Calculated properties

## O vacancy with 2 added H atoms near the monoclinic HfO<sub>2</sub>(001)/amorphous SiO<sub>2</sub> interface, 1.5 Å into the monoclinic HfO2 from interface 1
HISS results
remark: one site in one model; a metastable level in HSE06; the passivant doesn't stay bonded at the defect; includes a wider rearrangement of the stack; its depth differs with its charge; the same calculation in HSE06 missed its lab check
E(+4/+3) − E<sub>v</sub>, m-HfO<sub>2</sub>: 3.66 eV